Task: estimate the r2SCAN result for Na2MgSi (P4/nmm, tetragonal).
Answer: formation enthalpy -0.06 eV per atom

Task: estimate the r2SCAN+U result for BeAl2VO6 (Pna21).
Answer: formation enthalpy -3.03 eV per atom

Task: estimate the PBE result for Ce3Te (Pm-3m, cubic).
Answer: formation enthalpy -0.61 eV per atom

Q: What does r2SCAN+U give for MgMn(BO3)2 (R-3, rhombohedral)?
A: The formation enthalpy is -2.54 eV per atom.

Task: estimate the PBE result for LiAg3Ir2O6 (C2/m, monoclinic).
Answer: formation enthalpy -0.67 eV per atom

Task: estimate the r2SCAN+rVV10 result for Ca4MnS5 (R-3m, rhombohedral).
Answer: formation enthalpy -2.18 eV per atom

Q: What does r2SCAN give for CuFe2TiS4 (P-42c, tetragonal)?
A: The formation enthalpy is -0.78 eV per atom.

Q: What does r2SCAN give for SrLaGaO4 (I4mm, tetragonal)?
A: The formation enthalpy is -2.99 eV per atom.